Simulation summary

diamond cubic Si (Fd-3m), interstitial N, charge +1, C2v symmetry, local vibrational mode: the 2nd highest of 2 by r2SCAN → harmonic vibrational frequency 811 cm⁻¹, harmonic vibrational frequency (64-site supercell, single k-point) 820 cm⁻¹, harmonic vibrational frequency with the defect's ¹⁴N replaced by ¹⁵N 789 cm⁻¹
amorphous SiO2 surface carrying 4.1 × 10¹⁴ OH/cm², loss peak (mostly the O-H stretch of hydrogen-bonded OH bonded to Si; the higher in wavenumber of 2 such) in the infrared difference spectrum (after less before, reacting groups only, field normal to the surface, 20 cm-1 line width) of the step O-H* + O-Hf(C5H5)(NMe2)2* → (O)2Hf(C5H5)(NMe2)* + HNMe2 (earlier: HfCp(NMe2)3 binds at O-H and loses NMe2 as HNMe2), A_cell = 1.5 nm² by r2SCAN+rVV10 (remark: such values missed their lab check in r2SCAN+rVV10; one small patch, and a learned potential made the glass; the product may have lower forms) → harmonic frequency 3534 cm⁻¹
(0001) face of beta-Si3N4 carrying 6.0 NH2 sites and 6.0 NH sites per nm², band of the antisymmetric N-H stretch of NH2 bonded to Mo (mixed with the antisymmetric N-H stretch of NH2 bonded to Si; one mode per cell) at the reacting site after the step N-MoF5* + NH3 → N-MoF4(NH2)* + HF (earlier: MoF6 binds at N-H and loses F as HF; one surface proton had also moved), A_cell = 1.5 nm² by r2SCAN+rVV10 (remark: such values missed their lab check in r2SCAN+rVV10; the product may have lower forms) → harmonic frequency 3615 cm⁻¹, Morse-corrected vibrational frequency 3458 cm⁻¹, harmonic frequency of the deuterated isotopologue (D replacing H) 2669 cm⁻¹